rev-vdW-DF2 on r²SCAN+rVV10 geometries run on one Ir atom on free-standing single-layer trigonal-prismatic (1H) MoS2 with one top-face S vacancy, at 2% biaxial tensile strain (remark: not checked against measurements; from below, a trap on the path costs more to leave) finished: barrier to pass through the sheet from where it lands (from above) = 3.25 eV, barrier to pass through the sheet from where it lands (from below) = 1.02 eV
HSE run on F on O's site in amorphous InGaZnO4 of low density (4.75 g/cm³), Fermi level at the conduction band minimum, against ½F2 and ½O2 (remark: a learned potential made the glass; not checked against measurements; some of its traps are shallow in r2SCAN, and may ionise in a larger cell) finished: standard deviation over sites of the formation energy (charge -1) = 0.53 eV
rev-vdW-DF2//r²SCAN+rVV10 run on clean Mo(110) surface, reaction Mo(MeCp)(CO)2(NO) → Mo(MeCp)(CO)2* + NO* (Mo(MeCp)(CO)2(NO) = dicarbonyl(methylcyclopentadienyl)(nitrosyl)molybdenum), simulation cell cross-section 1.12 nm² (remark: r2SCAN+rVV10 missed its lab check on barriers) finished: transition-state energy (relative to the separated reactants) = -4.44 eV
transition-state theory on optB88-vdW//r²SCAN+rVV10 run on clean (100)-oriented TiN surface, reaction [C4H9S]* + Ru(PhEt)(Et-chd) → [C4H9S]Ru(PhEt)* + Et-chd (Ru(PhEt)(Et-chd) = (1-ethyl-1,4-cyclohexadiene)(ethylbenzene)ruthenium) at a full inhibitor layer of butanethiol (bound by BuSH → C4H9S* + ½ H2; 5.6 per nm²), less one molecule per cell,, 1.78 nm² surface unit cell, gas-phase pressure of 10 Pa (remark: not checked against measurements; from a constrained structure, not a true saddle; its electronic state is in doubt; the reference layer relaxed to a lower form; with estimated vibrations) finished: Arrhenius activation energy of the reaction from the adsorbed state (250 °C) = 4.40 eV, log10 of the rate constant of the reaction from the adsorbed state in s⁻¹ (250 °C) = -28.5, log10 of the reaction probability per collision (250 °C) = -40.1
r²SCAN ΔSCF on HSE06 geometries run on HfO2/SiO2 gate stack on Si(001), O atom (bonded to 2 Si at 1.62 to 1.64 Å with an angle of 177°; 2.6 Å from the defect's centre; 0.2 Å into the Si from the Si/SiO2 interface at the channel's lower face) at an O vacancy (charge 0; 0.9 Å into the amorphous SiO2 from the Si/SiO2 interface at the channel's lower face) in a stack (remark: atoms' shifts narrowly missed their lab check; one small model of the interface) finished: core-level O 1s binding-energy shift (relative to the same atom without the defect) = -0.17 eV
r²SCAN run on 4H-carborundum, Mo_Si center, polytype 4H, cubic (k) Si lattice site, charge state q = +2 finished: distance from Mo to C (the 4 nearest C) = 1.96 Å, stretching force constant between Mo and C (the 4 nearest C) = 15.9 eV/Å²
r²SCAN + harmonic transition-state theory run on unsaturated Ga bond with As_2O back-bonds near the interface of Al2O3 on cation-terminated In0.5Ga0.5As(001), 0.5 Å into the In0.5Ga0.5As from interface 2, the lower cation-terminated (001) face of In0.5Ga0.5As against Al2O3, total charge 0, reaction: Ga-H → H in one of that atom's back bonds (remark: one path at one site in one model; the bonds that change differ from those named; only H's modes are counted; no tunnelling; not checked against measurements) finished: kinetic isotope effect on the forward rate, hydrogen over deuterium (at 125 °C) = 1.9, kinetic isotope effect on the forward rate, hydrogen over deuterium (at 400 °C) = 1.6, kinetic isotope effect on the reverse rate, hydrogen over deuterium (at 125 °C) = 2.0, kinetic isotope effect on the reverse rate, hydrogen over deuterium (at 400 °C) = 1.7
PBEsol ΔSCF on r²SCAN+rVV10 geometries run on H/Si0.5Ge0.5(100)-(2×1) with two H per dimer, one on each atom, O atom (bonded to 2 Si of the surface) of reacted O3 (split into O (on Si) and O2 (on Ge and Si)), surface concentration Γ = 0.82 nm⁻² (remark: not checked against measurements; one random arrangement of the alloy; other products may be lower) finished: core-level O 1s binding-energy shift (relative to O bonded to O in gaseous O3) = -5.75 eV